- H3PO4-mediated Si–N bond cleavage in the Si(OH)3-NH2 cluster model of SiN_x in water, explicit solvation by 2 further H2O, 1 mol dm⁻³ etchant, by an associative mechanism: ωB97M-V/C-PCM//B3LYP-D4 (remark: this method missed its lab check) Gibbs energy of the reactant complex relative to the separated reactants (25 °C) -14.7 kJ/mol, Gibbs energy of the first transition state relative to the separated reactants (Si-O forms, 25 °C) -5.5 kJ/mol, Gibbs energy of the intermediate relative to the separated reactants (adduct, 25 °C) -38.9 kJ/mol, Gibbs energy of the second transition state relative to the separated reactants (Si-N breaks, 25 °C) -13.8 kJ/mol, Gibbs energy of the product complex relative to the separated reactants (25 °C) -66.8 kJ/mol
- wurtzite GaN with 50% Sc on the cation sublattice, the Sc atoms filling neighboring basal planes in turn, Ga24Sc24N48 supercell, zero stress: LDA (remark: not checked against measurements) static permittivity perpendicular to c (at fixed strain) 11.69, static permittivity along c (at fixed strain) 13.04
- beta-Si3N4, Mg–O defect pair (Mg_Si–O_N), charge +1, spin 1, on the N site with 3 Si at a mean 1.74 Å, about C1 symmetry, nucleus: N with 2 Si at 1.74 Å and 1 Mg at 1.97 Å, with the most spin: r2SCAN on HSE06 geometries quadrupole coupling eQVzz/h of ¹⁴N 4.36 MHz, net spin on the atom (in its Voronoi cell) 0.679 electrons
- amorphous Al2O3 with 7.2 OH per 100 Å² of surface, reaction O-H* + MoO2Cl2 → O-MoO2Cl* + HCl at a full inhibitor layer of acetylacetone (enol) (bound by Hacac + OH* → C5H7O2* + H2O; 3.6 per nm²), less one molecule per cell,, A = 1.11 nm², P = 10 Pa: transition-state theory on r2SCAN+rVV10 (remark: not checked against measurements; from a constrained structure, not a true saddle; one patch of a glass that a learned potential made; the slab has a lower form; the top may be a constrained point on the way into the layer; with estimated vibrations) log10 of the net rate per site in s⁻¹, ignoring competing reactions (250 °C) 0.1, log10 of the net rate per site in s⁻¹, ignoring competing reactions (400 °C) 0.0, log10 of the net rate per site in s⁻¹, ignoring competing reactions (550 °C) 0.0